crystal, symmetry, case, functional, remark, result
NaCu3Se2, R-3m, on the lattice of NaCu3Te2, PBEsol, -, density of states within about 0.2 eV of the Fermi energy 0.340 states/eV per atom
TaNi3, Pmmn, -1% uniaxial strain parallel to [100], mBEEF, -, density of states within about 0.2 eV of the Fermi energy 0.597 states/eV per atom
Sr2FeNbO6, C2/m, -, PBEsol+SOC, not the ground state, density of states within about 0.2 eV of the Fermi energy 0.205 states/eV per atom; largest on-site spin moment 3.869 μ_B; highest atom-resolved orbital moment m_L in absolute value 0.026 μ_B
CeCO, C2/m, -, PBEsol, -, density of states within about 0.2 eV of the Fermi energy 1.496 states/eV per atom
HfNb2P, Cmcm, 5 GPa, PBEsol, -, density of states within about 0.2 eV of the Fermi energy 0.460 states/eV per atom
BaHgPb, P63/mmc, -, PBEsol, -, density of states within about 0.2 eV of the Fermi energy 0.235 states/eV per atom
TiMnAs, P-62m, collinear up-up-down state, LDA, "doubtful: the average over energy may be far from the value at the Fermi level itself, and can even change the other way", density of states within about 0.2 eV of the Fermi energy 0.615 states/eV per atom
W, -, -0.75% uniaxial strain parallel to [111], SCAN+rVV10, -, density of states within about 0.2 eV of the Fermi energy 0.421 states/eV per atom; ⟨v_F⟩ 8.753 10⁵ m/s; strain energy E_s 1.589 meV/atom; axial stress under uniaxial loading (tensile positive) -3.225 GPa
WRu2Ni, P4/mmm, -, PBEsol, -, density of states within about 0.2 eV of the Fermi energy 0.605 states/eV per atom; ⟨v_F⟩ 4.513 10⁵ m/s; arithmetic mean of the Voigt and Reuss shear moduli 165.7 GPa; Hill-averaged Young's modulus 423.7 GPa; elastic constant C11 489.8 GPa; elastic constant C12 194.2 GPa
Hf4CN, I-4m2, -, PBEsol, -, density of states within about 0.2 eV of the Fermi energy 0.399 states/eV per atom
Y3C, R-3m, at 0.5 GPa, optB88-vdW, -, density of states within about 0.2 eV of the Fermi energy 1.099 states/eV per atom; ⟨v_F⟩ 1.897 10⁵ m/s
CeCoNiAs2, P4/nmm, -2.4% uniaxial strain parallel to [110], PBEsol, -, density of states within about 0.2 eV of the Fermi energy 0.822 states/eV per atom; strain energy E_s 4.353 meV/atom; axial stress under uniaxial loading (tensile positive) -3.673 GPa
NiPd4In, Cmmm, -, HSE06, -, density of states within about 0.2 eV of the Fermi energy 0.270 states/eV per atom; degree of spin polarisation around E_F -1.25 %; largest on-site spin moment 0.995 μ_B
Sc4C2SbAs, P-6m2, under biaxial strain of +1% in the (11-20) plane, TPSS, -, density of states within about 0.2 eV of the Fermi energy 0.297 states/eV per atom
YZrPt2, P4/mmm, -, HSE06, -, density of states within about 0.2 eV of the Fermi energy 0.550 states/eV per atom; ⟨v_F⟩ 6.278 10⁵ m/s
HfPd2Cu, P4/mmm, -, PBEsol, -, density of states within about 0.2 eV of the Fermi energy 0.311 states/eV per atom; ⟨v_F⟩ 6.203 10⁵ m/s; relative total energy (I4/mmm phase taken as zero) 84.64 meV/atom